DFT results

## cobalt(II) aluminate spinel
WC results
remark: not the ground state; doubtful: it includes the strain energy of another functional's geometry
formation energy: -2.53 eV per atom
experimental value: formation enthalpy -1947 kJ/mol (298 K)

## Mg3HgZn2O6 (P3m1)
DFT-r2SCAN results
conduction-band effective mass: 0.32 mₑ

## RuMo4 (I4/mmm, #139), at 4.5 gigapascals
DFT-PBEsol results
DOS within ~0.2 eV of EF: 0.854 states/eV per atom

## AlPO4 (Pnma)
DFT-PBEsol results
formation energy: -2.68 eV per atom
experimental value: AlPO4 (phase not stated): formation enthalpy -1733.8 kJ/mol, or -2.9949 eV/atom (single crystal, 298 K)

## Si2GeO6 (C222, #21)
DFT-PBEsol results
a-axis length: 5.143 Å
b-axis lattice constant: 9.047 Å
unit cell dimension c: 5.670 Å
D_calc: 2.830 g/cm^3
⟨dNN⟩: 1.630 Å
minimum distance from O to its nearest neighbors: 1.615 Å

## ordered Ge0.5Si0.5O2 (P21, #4)
r²SCAN+D3(BJ) results
computed band gap: 4.87 eV

## CuAl7 (C2/m, #12), under biaxial strain of -1.2% in the (001) plane
DFT-r2SCAN results
a-axis length: 9.535 Å
b-axis lattice constant: 5.520 Å
unit cell dimension c: 4.836 Å
D_calc: 3.487 g/cm^3
⟨dNN⟩: 2.738 Å
minimum distance from Al to its nearest neighbors: 2.730 Å

## MnFe2PtNi8 (P4mm, #99)
WC results
magnetization M: 1.21 μB/atom

## MgCdS2 (P3m1)
DFT-PBE results
volume per atom: 24.6 A^3/atom

## ordered SiTe0.5S1.5 (C2, #5)
AM05 results
computed min. direct gap: 2.098 eV

## InAlS3 (P63/mmc), -0.5% uniaxial strain along [11-20]
DFT-PBEsol results
strain energy Es: 0.108 meV/atom
axial stress under uniaxial loading (tensile positive): -0.314 GPa

## B3Sb2As (Imm2, #44)
DFT-PBEsol results
remark: doubtful
average high-frequency dielectric constant: 11.07
polarization-averaged long-wavelength refractive index: 3.327